Computed values

When 1L-MoS2 after adsorption of 1.4 H/nm² (1.40 nm² cell) is calculated with r2SCAN+rVV10 (remark: from a provisional projection), the avg. ICOHP (S–Mo back bonds, intact), before modification, surface S binding 2 added H is -3.46 eV and the mean ICOHP of the intact S–Mo back bonds after modification, for surface S bonded to 2 added H is -2.55 eV.